Simulation summary

Within DFT (PBEsol), Al3Ga3NP3As2 (Pm) is found to have a ΔH_f of -0.39 eV/atom. Re substituting for Zn in ZnGeO3 ilmenite (1 out of 8) was studied in r2SCAN meta-GGA (remark: doubtful), where its calculated widest band gap in the vicinity of the Fermi level equals 2.909 eV. Ca3 Ga2 Ge4 (C2/m) was studied in DFT (PBEsol), where its density of states within about 0.4 eV of the Fermi energy equals 0.236 states/eV per atom. A (001) thin film of Hf2 Sn1 (thickness ~14 Å, Nb replacing the outermost Hf atoms) was studied in DFT-LDA, where its density of states within about 0.2 eV of the Fermi energy equals 1.340 states/eV per atom. Cu2 Mg1 S4 Si1(100) (I-42m) (13.4 Å thick film) was studied in MS1 (remark: doubtful: it includes the strain energy of another functional's geometry), where its specific surface energy equals 0.99 J/m². Neutral antisite Cd on the Pb sublattice (site 6 of 6) in ordered Pb3CdSe0.5Te3.5 (Pm) (32-atom host supercell, chemical potentials taken from the elemental phases) was studied in HSE06 hybrid DFT (remark: doubtful: it includes the strain energy of another functional's geometry), where its ΔE_f equals 0.21 eV. Within r2SCAN meta-GGA, Ta substituting for Zr in C2 Si1 Zr1 (P3m1) (1 out of 9) is found to have an a-axis lattice constant of 3.362 Å, a cell parameter along the c axis of 5.408 Å, a mean distance between the dopant and its 4 nearest neighbours of 2.039 Å and a change in cell volume per atom of -0.969 %. Within HSE06 hybrid DFT, Cu1 Sn2(100) (Pnma) (10.7 Å thick film) is found to have a density of states within about 0.2 eV of the Fermi energy of 0.342 states/eV per atom. Neutral antisite Mg on the Ca sublattice in Bi1 Ca1 Mg2 P1 (P3m1) (calculated in a cell of 45 atoms) was studied in r2SCAN meta-GGA, where its average displacement of first-nearest-neighbor atoms away from the defect site equals -0.038 Å and its max. displacement of host atoms equals 0.080 Å. Within DFT (PBEsol), Rh2 Sn4 Zn1(10-11) (R-3m) (11.1 Å thick film) (remark: doubtful) is found to have a density of states within about 0.2 eV of the Fermi energy of 0.552 states/eV per atom. Within TPSS, ordered Si0.5Ge0.25Sn0.25(100) (Ama2) (8.0 Å slab, dangling bonds saturated with H) is found to have a calculated band gap E_g of 1.05 eV. Pb substituting for Sn in Pd9NiSn2 (P4/mmm) (1 in 4) was studied in DFT (PBEsol) (remark: doubtful), where its maximum local spin moment equals 0.602 μB.